Simulation summary

We ran r²SCAN+rVV10 on the band of the O-H stretch of OH bonded to Si (one mode per cell) at the reacting site after the step O-HfI3* + H → O-HfI2* + HI (earlier: HfI4 binds at O-H and loses I as HI) on Q³ α-cristobalite SiO₂(101) surface (4.9 SiOH nm⁻²) (1.6 nm² surface cell) (remark: not checked against measurements; the product may have lower forms) and found that its out-of-plane IR intensity per cell is 42 km/mol.